First-principles data

Compound & Space group & System & Theory & Remark & E$_f$ [eV/atom] & measured \\
\hline
ordered Mg$_{0.5}$Hg$_{0.5}$Sn$_{0.5}$Ge$_{0.5}$O$_3$ & R3 & - & PBEsol & - & -1.7 & - \\
PbSb & P4/mmm & - & PET-OMat-S (machine-learned potential) & - & 0.1 & - \\
GeSiCSn & P3m1 & - & PBE & doubtful: it includes the strain energy of another functional's geometry & 0.5 & - \\
LiVP$_3$O$_{10}$H & C2 & - & PBEsol & - & -2.1 & - \\
Al$_3$Ni$_2$ & P4/mmm & - & SevenNet-0 (machine-learned potential) & - & -0.5 & Al3Ni2 (δ, P-3m1): formation enthalpy -283 kJ/mol (298 K) \\
Ta6CN2 & P312 & - & LDA & - & -1.0 & - \\
NbSnS$_4$ & - & nanosheet & AM05 & - & -0.6 & - \\
Zr$_2$TiC$_3$ & P$\bar{3}$m1 & - & PBE & - & -0.9 & - \\
In$_2$AlNAs$_2$ & P3m1 & - & PBEsol & - & -0.1 & - \\
ScTaO$_4$ (scandium orthotantalate) & I$\bar{4}$m2 & - & MACE-MPA-0 (machine-learned potential) & - & -3.4 & - \\
ordered WS$_{1.5}$Se$_{0.5}$ & - & nanosheet & PBE & - & -0.8 & - \\
PbAl$_2$HfO$_6$ & P4/mmm & - & TPSS & doubtful: it includes the strain energy of another functional's geometry & -2.6 & - \\
BaSrTiNbO$_6$ & F$\bar{4}$3m & - & PBEsol & - & -3.1 & - \\
ordered Ta$_{0.2}$Nb$_{0.8}$N & P$\bar{6}$m2 & - & PET-OMat-S (machine-learned potential) & - & -1.2 & - \\
ordered In$_{0.5}$Ga$_{0.5}$Sb & P3m1 & - & PBE & - & -0.1 & - \\
TaNbO4 & Pmn21 & - & PBE & doubtful: it includes the strain energy of another functional's geometry & -2.6 & - \\
ordered Mg$_{0.25}$Cd$_{0.5}$Zn$_{0.25}$S & P3m1 & - & PBEsol & - & -0.8 & - \\
ordered ScTe$_{0.5}$Se$_{0.5}$ & P3m1 & - & LDA & - & -1.3 & - \\
HfGeSi$_2$O$_8$ & P222$_1$ & - & r²SCAN & - & -2.7 & - \\
NbMoGa$_{10}$ & R$\bar{3}$ & - & MS2 & doubtful: it includes the strain energy of another functional's geometry & -0.2 & - \\
MoPb$_2$ & P6$_2$22 & - & LDA & - & 0.7 & - \\
Sc$_3$AlO$_6$ & R3 & - & LDA & - & -3.8 & - \\
Zr$_2$TiO$_6$ & I4/mmm & - & LDA & doubtful: it includes the strain energy of another functional's geometry & -3.6 & - \\
ordered Cd$_{0.5}$Hg$_{0.5}$Br$_2$ & P$\bar{4}$m2 & - & PET-MAD-S 1.6+D3(BJ) (machine-learned potential) & - & -0.9 & - \\